Computed values

Formula & Symmetry & System & Theory & Remark & per-atom excess energy E$_{exc}$ vs. bulk (0 K) [eV atom⁻¹] & Excess energy per unit nominal surface area at 0 K [J m⁻²] \\
\hline
Pt2Si & I4/mmm & free-standing 1.09 nm diameter [100] nanowire, 24 atoms per repeat, as Pt16Si8 & r²SCAN & not checked against measurements & 0.602 & 1.71 \\
Al3Hf & I4/mmm & free-standing 0.47 nm diameter [100] nanowire, D022 structure, 4 atoms per repeat, as Al3Hf & PBEsol on rescaled r2SCAN geometries & not checked against measurements & 1.932 & 2.14 \\
ZrSi2 & Cmcm & free-standing 0.59 nm diameter [001] nanowire, 6 atoms per repeat, as Zr2Si4 & r²SCAN & not checked against measurements; magnetic here, unlike the bulk, perhaps spuriously & 1.144 & 1.62 \\